Calculated properties

According to r2SCAN+D4, GeSiH6 in R3m has a calculated smallest valence-to-conduction band separation at the same k-point of 5.62 eV.
According to HSE06, the cesium sodium beryllium oxide CsNaBe2O3 in Cm has a calculated smallest valence-to-conduction band separation at the same k-point of 4.45 eV.
At the r2SCAN+U level, BaMnSbF in P4/nmm shows a calculated smallest valence-to-conduction band separation at the same k-point of 1.35 eV.
According to HSE06, the potassium gold tin sulfide K2Au2SnS4 in Fddd has a calculated smallest valence-to-conduction band separation at the same k-point of 3.05 eV.
According to HSE06, Mn3O(CN2)2 in P-3m1 has a calculated smallest valence-to-conduction band separation at the same k-point of 3.69 eV.
At the HSE06 level, the radium aluminum niobium oxide Ra2AlNbO6 in Fm-3m shows a calculated smallest valence-to-conduction band separation at the same k-point of 4.50 eV.
At the HSE06 level, the rubidium radium bromide RbRaBr3 in Pnma shows a calculated smallest valence-to-conduction band separation at the same k-point of 5.05 eV.
At the r2SCANh level, the magnesium aluminum nitride Mg3AlN3 in R3m shows a calculated smallest valence-to-conduction band separation at the same k-point of 3.29 eV, a mass per unit volume of 2.87 g/cc and a signed distance to the hull of all other phases (positive above) of 72 meV per atom. Measurements on Mg3AlN3 (hexagonal) find a density of 2.8 g/cm³.